When Ti4RhPd (space group P4/mmm) is calculated with r²SCAN+D3(BJ)-ATM, the density of states within about 0.2 eV of the Fermi level is 0.617 states/eV per atom.